compound, space group, case, functional, remark, result
Ge–N bond cleavage in Ge(OH)₃-NHGe(OH)₃ (a cluster model of an oxidized germanium nitride surface) by HF in aqueous solution, -, "3 extra explicit H2O, [etchant] = 1 M, associative alternative to the lowest pathway found", ωB97M-V/C-PCM//B3LYP-D4, this method missed its lab check, "effective activation Gibbs energy at 25 °C (maximum rise above the lowest preceding minimum, reactants included) 43.0 kJ/mol"
β-phase Si₃N₄ (0001) surface functionalized with chlorine at 6.0 atoms/nm² and NH at 6.0 groups/nm², -, "etch step (*N)2(*NH)SiCl + HF(g) + HF(g) → (*N)2(*NH)SiF + HCl(g) + HF(g) (HF replacing Cl, with a second HF as the proton's relay), cell area 1.50 nm²", HSE06-D3(BJ)//r2SCAN+rVV10 with a ωB97M-V cluster correction, r2SCAN+rVV10 missed its lab check on barriers, E_a (from the adsorbed state) 1.80 eV; transition-state energy relative to the separated reactants 1.28 eV; reverse activation energy relative to the adsorbed products 2.26 eV
gaseous Mn(O2CH), -, name: (formato)manganese, binary-encounter-Bethe (BEB) theory on Hartree-Fock orbitals with an ωB97M-V threshold, not checked against measurements; Hartree-Fock's electronic state may differ from DFT's, total electron impact ionisation cross-section at 8 eV 0.115 Å²; total electron impact ionisation cross-section at 10 eV 0.524 Å²; total electron impact ionisation cross-section at 12 eV 0.866 Å²; total electron impact ionisation cross-section at 15 eV 1.54 Å²; total electron impact ionisation cross-section at 20 eV 2.82 Å²; total electron impact ionisation cross-section at 30 eV 4.98 Å²
"wurtzite AlN alloyed with Zn and Mo at 6.25% and 2.08% of the cation sites, respectively", -, "relaxed lattice parameters and positions (zero stress), one Al₄₄Zn₃MoN₄₈ SQS, no configurational averaging", r2SCAN+rVV10, the same calculation in HSE06 missed its lab check, calculated VBM–CBM gap (counting any defect levels) 1.28 eV
"wurtzite Al₀.₆₇Sc₀.₃₃N alloyed with Zn and Ti at 2.08% and 2.08% of the cation sites, respectively", -, "relaxed lattice parameters and positions (zero stress), one Al₃₀Sc₁₆TiZnN₄₈ SQS, no configurational averaging", DFT (r2SCAN), -, static k value perpendicular to the c-axis at fixed strain 9.69; static dielectric constant along c at fixed strain 13.61
delta-Pd2Al3, P-3m1, r2SCAN structure, r2SCAN with spin–orbit coupling, -, Fermi velocity averaged over the Fermi surface 10.3 ×10⁵ m/s
wurtzite GaN, P6₃mc, "nearest-neighbor F_N–Hᵢ pair, most stable configuration of each charge state", DFT (r2SCAN), the pair may not be bound; not checked against measurements, (3+/1+) thermodynamic transition level above the valence band edge 0.58 eV; pressure coefficient of ε(+3/+1) − E_V -13 meV/GPa; linear pressure coefficient of E_CBM − ε(+3/+1) 49 meV/GPa
bare (-111) surface of monoclinic ZrO₂, -, "C atom (bonded to O and Mo; one of 5 alike) of intact adsorbed Mo(CO)6, adsorption density 0.75 nm⁻²", PBEsol ΔSCF on r2SCAN+rVV10 geometries, not checked against measurements, core-level C 1s binding-energy shift (relative to C bonded to O and Mo in gaseous hexacarbonylmolybdenum) -1.48 eV
single Rh adatom on Rh(111) with the in-plane lattice expanded by 1.5% in both directions, -, -, DFT-PBEsol, functionals disagree on its spin, nearest Rh neighbor distance in the transition-state geometry of the most favorable hop 2.38 Å; height above the topmost atom of the clean surface at the saddle point of the lowest-barrier hop 1.86 Å; Bader charge at the saddle point of the lowest-barrier hop 0.01 e; adatom spin moment magnitude (Hirshfeld) at the lowest-barrier hopping saddle point 0.00 Bohr magnetons
amorphous indium gallium zinc oxide with an atomic ratio of In:Ga:Zn = 1:2:1, -, "Zn atom (neighbours O at 1.90, 1.94 and 1.99 Å; nearest metal Zn at 2.91 Å; 1.95 Å from the defect) at an O vacancy holding one H (charge 0; as H on metal; the missing O was bonded to 2 In, 1 Ga and 1 Zn; nearest metals In at 1.7 Å, Zn at 1.9 Å, Ga at 2.5 Å, In at 2.7 Å and Zn at 3.9 Å)", HSE06 on r2SCAN geometries, a learned potential made the glass; this form is never the stable one in HSE06, s-projected atomic spin population (PAW sphere) 0.040 electrons; atomic p spin population (PAW sphere) 0.044 electrons; net spin of d character in the atom's projector augmented-wave sphere 0.007 electrons
gas-phase electron-impact dissociative ionization IrCl(CO)₂ + e⁻ → Cl⁺ + Ir(CO)₂ + 2e⁻, -, -, CCSD(T)//ωB97X-D3(BJ), not checked against measurements, thermochemical threshold at 0 K 16.83 eV
monoclinic HfO2, P21/c, "Ru on Hf's site, charge -3, spin 1/2, about C1 symmetry, nucleus: Ru with 4 O at 2.02 to 2.13 Å and 1 Hf at 2.67 Å, part of the defect and with the most spin", PBEsol on HSE06 geometries, "transition-metal guests' couplings missed their lab check; this charge is never the stable one; the orbital term is left out, and may be large", ¹⁰¹Ru Fermi-contact hyperfine parameter -193 MHz; ¹⁰¹Ru anisotropic hyperfine constant b (A∥ = a + 2b) -26.9 MHz
amorphous InGaZnO4, -, "O atom (of a hydroxyl; neighbours Zn at 1.99 Å (which has 4 O), Zn at 2.04 Å (6 O), In at 2.15 Å (6 O); H at 1.007 Å; 1.01 Å from the defect) at interstitial H (charge +1; as a hydroxyl; nearest metals Zn at 2.3 Å, Zn at 2.3 Å, Zn at 2.6 Å, Zn at 2.6 Å and In at 2.8 Å), 1 eV broadening, energy scale calibrated to ZnO's measured peak", LAK with a full core hole on r2SCAN geometries, such values missed their lab check; a learned potential made the glass, 5th peak energy in O K-XANES (of 5 peaks) 546.3 eV
amorphous indium gallium zinc oxide with an atomic ratio of In:Ga:Zn = 2:1:2, -, "O atom (neighbours Ga at 1.81 Å (which has 4 O), Ga at 1.88 Å (5 O), Zn at 1.93 Å (5 O)), melt-quench model no. 3, without defects, 1 eV smearing, energy calibration from the experimental ZnO peak position", r2SCAN with a full core hole, such values missed their lab check; a learned potential made the glass, O K-edge XANES onset energy at σ = 0.25 Mb 532.66 eV; center of gravity of the O K-edge absorption from 528 to 548 eV 539.25 eV; 1st peak energy in O K-XANES (of 3 peaks) 534.5 eV; O K-edge absorption peak energy (2nd of 3 peaks) 540.0 eV; position of the 3rd of 3 oxygen K-edge X-ray absorption peaks 546.1 eV
α-Al₂O₃, R-3c, "point defect P_Al, total spin moment of 0 μB in the -2 charge state and 1 μB in the -3 charge state", hybrid DFT (HSE06), one charge is never the lowest (negative U); such values missed their lab check, "ΔE_rel at q = -2, initial geometry q = -3 2.13 eV; Huang-Rhys parameter for charge state -2, from the relaxed geometry of charge state -3 45; effective phonon energy ħΩ in charge state -2, along the -2/-3 configuration coordinate 42 meV; effective phonon energy ħΩ in charge state -3, along the -2/-3 configuration coordinate 44 meV; full width at half maximum of the emission band at 0 K for hole capture at charge -3 0.75 eV"
gas-phase reaction RhCp(CO)2 → Rh(CO)2 + Cp, -, -, a collision-limit estimate on ωB97M(2)//PBE0-D3(BJ), not checked against measurements; far from the other functionals, log10 of an upper bound on the high-pressure rate constant in s⁻¹ at 200 °C -25.0; log10 of an upper bound on the high-pressure rate constant in s⁻¹ at 300 °C -17.1; log10 of an upper bound on the high-pressure rate constant in s⁻¹ at 400 °C -11.5